Simulation summary

According to r2SCAN+SOC, the (10-10) surface of ScHfP2 (R-3m) (5.3 Å film) has an electronic DOS in a window of about ±0.2 eV centered on the Fermi energy of 0.671 states/eV per atom.

At the DFT-r2SCAN level, the (10-10) hexagonal ScZrIn surface (P63/mmc) (thickness t = 8.6 Å) (remark: doubtful: the cells may differ in a second way, such as a distortion that only some of them made, so their differences needn't come from the stated change) shows an electronic DOS in a window of about ±0.2 eV centered on the Fermi energy of 1.109 states/eV per atom.

According to DFT (LDA), the (010) surface of Zr2CoNi (P21/m) (8.0 Å film) has an electronic DOS in a window of about ±0.2 eV centered on the Fermi energy of 0.880 states/eV per atom.

At the DFT-r2SCAN level, the (110) tetragonal Sc2Ag3 surface (I4/mmm) (thickness t = 9.8 Å) shows an electronic DOS in a window of about ±0.2 eV centered on the Fermi energy of 0.772 states/eV per atom.

At the DFT-PBEsol level, the (10-11) rhombohedral Cr2Pd2C surface (R-3m) (thickness t = 4.8 Å) shows an electronic DOS in a window of about ±0.2 eV centered on the Fermi energy of 0.884 states/eV per atom, a degree of spin polarisation around E_F of 34.34 % and a largest single-site spin moment (m_max) of 1.810 μB.

At the DFT (LDA) level, a 2D form of rhombohedral InSb2Te4 (R-3m) (2-layer) shows an electronic DOS in a window of about ±0.2 eV centered on the Fermi energy of 0.427 states/eV per atom.

According to DFT-r2SCAN, the (0001) rhombohedral Ta3Mo4 surface (R-3m) (thickness t = 19.5 Å) has an electronic DOS in a window of about ±0.2 eV centered on the Fermi energy of 0.679 states/eV per atom.

At the DFT-r2SCAN level, the (0001) trigonal Fe9PtPd2 surface (P-3m1) (thickness t = 19.1 Å) shows an electronic DOS in a window of about ±0.2 eV centered on the Fermi energy of 0.987 states/eV per atom, a degree of spin polarisation around E_F of -76.13 % and a largest single-site spin moment (m_max) of 3.089 μB.

At the DFT-r2SCAN level, the (001) monoclinic CaIn3Bi2 surface (C2/c) (thickness t = 8.9 Å) (remark: doubtful: the cells may differ in a second way, such as a distortion that only some of them made, so their differences needn't come from the stated change) shows an electronic DOS in a window of about ±0.2 eV centered on the Fermi energy of 0.281 states/eV per atom.

At the DFT-r2SCAN level, the (010) monoclinic NbTi5C6 surface (C2/m) (thickness t = 4.6 Å) shows an electronic DOS in a window of about ±0.2 eV centered on the Fermi energy of 0.518 states/eV per atom.

According to DFT-r2SCAN, a (11-20) surface slab of ScVB4 (t ≈ 8 Å, outermost Sc atoms replaced with Lu) has an electronic DOS in a window of about ±0.2 eV centered on the Fermi energy of 0.299 states/eV per atom.

According to DFT-r2SCAN, the (11-20) surface of SrPtZn (P-6m2) (6.5 Å film) has an electronic DOS in a window of about ±0.2 eV centered on the Fermi energy of 0.371 states/eV per atom.

According to DFT-PBEsol, the (101) tetragonal Ba2SmCu3O6 surface (P4/mmm) (thickness t = 3.7 Å) has an electronic DOS in a window of about ±0.2 eV centered on the Fermi energy of 1.041 states/eV per atom, a degree of spin polarisation around E_F of 15.99 % and a largest single-site spin moment (m_max) of 4.915 μB.

According to DFT-PBEsol, a (100) film of Co3PtPd2 (about 11 Å thick (on the ordered crystal's own axes)) has an electronic DOS in a window of about ±0.2 eV centered on the Fermi energy of 1.150 states/eV per atom, a degree of spin polarisation around E_F of -69.88 % and a largest single-site spin moment (m_max) of 1.995 μB.

At the DFT-r2SCAN level, the (10-10) hexagonal Hf3IrAl3Si2 surface (P-62m) (thickness t = 5.7 Å) shows an electronic DOS in a window of about ±0.2 eV centered on the Fermi energy of 0.378 states/eV per atom.

According to DFT-PBEsol, a (110) film of Co2Pt2NiAl (about 8 Å thick, with Ti for the outermost Al) has an electronic DOS in a window of about ±0.2 eV centered on the Fermi energy of 1.050 states/eV per atom, a degree of spin polarisation around E_F of -34.35 % and a largest single-site spin moment (m_max) of 2.054 μB.

According to DFT-r2SCAN, the (100) surface of Au3CuIn (Pmmn) (8.3 Å film) (remark: doubtful) has an electronic DOS in a window of about ±0.2 eV centered on the Fermi energy of 0.323 states/eV per atom.

At the DFT-HSE06 level, trigonal Y3Sb2Se (P-3m1) shows an electronic DOS in a window of about ±0.2 eV centered on the Fermi energy of 0.273 states/eV per atom.

According to DFT-r2SCAN, Sr2PdGa3 (P-6m2) has an electronic DOS in a window of about ±0.2 eV centered on the Fermi energy of 0.615 states/eV per atom.

At the DFT-PBEsol level, the (110) tetragonal Ru2CoCuAl4 surface (P4mm) (thickness t = 6.3 Å) shows an electronic DOS in a window of about ±0.2 eV centered on the Fermi energy of 0.723 states/eV per atom, a degree of spin polarisation around E_F of -7.27 % and a largest single-site spin moment (m_max) of 0.214 μB.

According to rVV10, the (11-20) surface of InSn (P-6m2) (9.7 Å film) (remark: doubtful) has an electronic DOS in a window of about ±0.2 eV centered on the Fermi energy of 0.613 states/eV per atom.

According to DFT-PBEsol, the (110) surface of Mn2GaGe (I4mm) (3.8 Å film) (remark: doubtful) has an electronic DOS in a window of about ±0.2 eV centered on the Fermi energy of 0.918 states/eV per atom, a degree of spin polarisation around E_F of 17.21 % and a largest single-site spin moment (m_max) of 2.359 μB.

At the DFT-HSE06 level, B19 MoRh (Pmma) shows an electronic DOS in a window of about ±0.2 eV centered on the Fermi energy of 0.642 states/eV per atom and an average Fermi velocity of 6.344 10⁵ m/s.

At the DFT-PBEsol level, the (100) monoclinic Zr3FeCu surface (C2/m) (thickness t = 11.8 Å) shows an electronic DOS in a window of about ±0.2 eV centered on the Fermi energy of 0.981 states/eV per atom.

According to DFT-HSE06, the (100) surface of CaPt3Si (I4mm) (8.0 Å film) (remark: doubtful) has an electronic DOS in a window of about ±0.2 eV centered on the Fermi energy of 0.323 states/eV per atom.

At the DFT-PBEsol level, the (010) monoclinic silicon carbide surface (Cm) (thickness t = 7.4 Å) shows an electronic DOS in a window of about ±0.2 eV centered on the Fermi energy of 0.364 states/eV per atom.

At the WC level, monoclinic La2Ni3Si2 (C2/m) shows an electronic DOS in a window of about ±0.2 eV centered on the Fermi energy of 0.730 states/eV per atom.

At the vdW-DF-C09 level, the (001) orthorhombic perovskite CaCrO3 surface (thickness t = 5.2 Å) (remark: not the ground state) shows an electronic DOS in a window of about ±0.2 eV centered on the Fermi energy of 0.645 states/eV per atom, a degree of spin polarisation around E_F of 100 % and a largest single-site spin moment (m_max) of 1.848 μB.

At the DFT-PBEsol level, the (100) orthorhombic WCrB surface (Immm) (thickness t = 6.1 Å) shows an electronic DOS in a window of about ±0.2 eV centered on the Fermi energy of 0.862 states/eV per atom.

According to DFT-PBEsol, Hf4ZrC2N3 (C2/m) has an electronic DOS in a window of about ±0.2 eV centered on the Fermi energy of 0.233 states/eV per atom, a polycrystalline shear modulus in the Voigt-Reuss-Hill approximation of 190.5 GPa, a VRH-averaged elastic modulus E of 461.1 GPa, an isotropic Poisson ratio (VRH) of 0.210, a longitudinal sound velocity v_l (polycrystalline) of 6.521 km/s and a shear sound speed (polycrystalline) of 3.950 km/s.

At the DFT-r2SCAN level, the (11-20) rhombohedral Ru3PtAl4 surface (R-3m) (thickness t = 8.4 Å) shows an electronic DOS in a window of about ±0.2 eV centered on the Fermi energy of 0.507 states/eV per atom.

According to WC, orthorhombic AuSn (Pnma) has an electronic DOS in a window of about ±0.2 eV centered on the Fermi energy of 0.442 states/eV per atom.